Calculated properties

Within r2SCAN meta-GGA, Nb26Ti2AlS48 (P-31m, no. 162) is found to have a formation energy of -1.34 eV/atom.
Within r2SCAN meta-GGA, Ir2MgP2 (I4/mmm, no. 139) is found to have a magnetic moment of 0.00 μB/atom.